Formula & Symmetry & System & Theory & Result \\
\hline
Fe2PdNi & P4/mmm & -1.5% biaxial strain in the (001) plane & vdW-DF-C09 & net magnetic moment μ 1.60 Bohr magnetons per atom \\
AlScLa$_2$O$_6$ & P4/mmm & - & DFT-PBE & hole eff. mass (directional harmonic avg.) 0.767 m0 \\
Sc$_2$YN$_3$ & P$\bar{3}$m1 & under biaxial strain of -0.8% in the (0001) plane & DFT-PBE & out-of-plane strain ε$_⊥$ for the (0001) orientation 0.354 % \\
NaLaRu2O6 & P4/mmm & - & MACE-MPA-0 (machine-learned potential) & bulk elastic modulus 172 GPa \\